Simulation summary

1. beta-Ag2Te (P21/c, no. 14): r2SCAN+rVV10 mean absorption of a small sphere in water from 400 to 700 nm 8.6 μm² per μm³
2. LuThRh6 (Fm-3m, no. 225), wavelength: 633, thickness: 10: GGA-PBEsol mean absorption of a small sphere in water from 400 to 700 nm 21.2 μm² per μm³, mean absorption of a small sphere in water from 700 to 1350 nm 2.7 μm² per μm³, mean ε2 of the transitions between bands from 800 to 2500 nm 54.7
3. In3GaSn (P21/m, no. 11), wavelength: 633, thickness: 10: r²SCAN mean absorption of a small sphere in water from 400 to 700 nm 5.1 μm² per μm³, mean absorption of a small sphere in water from 700 to 1350 nm 1.2 μm² per μm³, mean ε2 of the transitions between bands from 800 to 2500 nm 77.1
4. NaZnSb (P4/nmm, no. 129): r2SCAN+rVV10 mean absorption of a small sphere in water from 400 to 700 nm 5.1 μm² per μm³
5. HfNb2C3 (P-3m1, no. 164), wavelength: 633, thickness: 10: GGA-PBEsol mean absorption of a small sphere in water from 400 to 700 nm 13.5 μm² per μm³, mean absorption of a small sphere in water from 700 to 1350 nm 9.0 μm² per μm³, mean ε2 of the transitions between bands from 800 to 2500 nm 28.2
6. Rh2Si (Pnma): r²SCAN mean absorption of a small sphere in water from 400 to 700 nm 15.2 μm² per μm³
7. LuNiSn4 (Cmcm, no. 63), wavelength: 633, thickness: 10: GGA-PBEsol mean absorption of a small sphere in water from 400 to 700 nm 12.4 μm² per μm³, mean absorption of a small sphere in water from 700 to 1350 nm 3.4 μm² per μm³, mean ε2 of the transitions between bands from 800 to 2500 nm 51.5
8. Pd3Pt2ZnSe (Pmm2, no. 25), wavelength: 633, thickness: 10: GGA-PBEsol mean absorption of a small sphere in water from 400 to 700 nm 15.0 μm² per μm³, mean absorption of a small sphere in water from 700 to 1350 nm 2.6 μm² per μm³, mean ε2 of the transitions between bands from 800 to 2500 nm 67.0
9. MgPtSi (F-43m, no. 216), wavelength: 633, thickness: 10: GGA-PBEsol mean absorption of a small sphere in water from 400 to 700 nm 41.1 μm² per μm³, mean absorption of a small sphere in water from 700 to 1350 nm 2.0 μm² per μm³, mean ε2 of the transitions between bands from 800 to 2500 nm 21.2
10. ScSn4 (Cmcm, no. 63), wavelength: 633, thickness: 10: GGA-PBEsol mean absorption of a small sphere in water from 400 to 700 nm 11.5 μm² per μm³, mean absorption of a small sphere in water from 700 to 1350 nm 2.2 μm² per μm³, mean ε2 of the transitions between bands from 800 to 2500 nm 72.1
11. SrPd2Al2 (I4/mmm, no. 139), wavelength: 633, thickness: 10: GGA-PBEsol mean absorption of a small sphere in water from 400 to 700 nm 40.5 μm² per μm³, mean absorption of a small sphere in water from 700 to 1350 nm 3.2 μm² per μm³, mean ε2 of the transitions between bands from 800 to 2500 nm 33.2
12. In4Sn (R3m), wavelength: 633, thickness: 10: r²SCAN mean absorption of a small sphere in water from 400 to 700 nm 3.9 μm² per μm³, mean absorption of a small sphere in water from 700 to 1350 nm 1.1 μm² per μm³, mean ε2 of the transitions between bands from 800 to 2500 nm 79.7
13. Sr2Mg2Rh (P21/m, no. 11), wavelength: 633, thickness: 10: GGA-PBEsol mean absorption of a small sphere in water from 400 to 700 nm 33.8 μm² per μm³, mean absorption of a small sphere in water from 700 to 1350 nm 7.5 μm² per μm³, mean ε2 of the transitions between bands from 800 to 2500 nm 35.8
14. ScSn5 (Cmcm), wavelength: 633, thickness: 10: GGA-PBEsol mean absorption of a small sphere in water from 400 to 700 nm 10.7 μm² per μm³, mean absorption of a small sphere in water from 700 to 1350 nm 1.9 μm² per μm³, mean ε2 of the transitions between bands from 800 to 2500 nm 76.7
15. Rh5Cd2In37 (P422, no. 89), wavelength: 633, thickness: 10: r²SCAN mean absorption of a small sphere in water from 400 to 700 nm 11.0 μm² per μm³, mean absorption of a small sphere in water from 700 to 1350 nm 2.7 μm² per μm³, mean ε2 of the transitions between bands from 800 to 2500 nm 73.7